DFT results

Q: What does PBE give for the (110) face of monoclinic aluminum tantalate (AlTaO4) in C2/m (7.2 Å slab)?
A: The ionization potential (IP) is 7.20 eV.

Task: estimate the r2SCAN result for the (110) face of alpha-tin (9.5 Å film with H-terminated surfaces).
Answer: γ (relative to bulk and molecular H2) 0.494 J/m2